First-principles data

Formula, System, Method, Remark, log10 of the ratio of the uptake rate on Ru(0001) to that on SiO2 at 150 °C
clean Ru(0001) vs. amorphous SiO2 with 4.1 OH/nm², "initial uptake of tricarbonyl(trimethylenemethane)ruthenium after the inhibitor benzenethiol (100 Pa; a full layer wherever it stays), precursor pressure of 10 Pa", transition-state theory on optB88-vdW//r2SCAN+rVV10 (no better than guessing on published processes), "r2SCAN+rVV10 missed its lab check on sticking probabilities; first steps on ideal surfaces, not a film's selectivity; one patch of a glass that a learned potential made; the reference surface relaxed to a lower form; the slab has a lower form; this approach missed its lab check on selectivity; uptake on Ru(0001) is rough", -3.6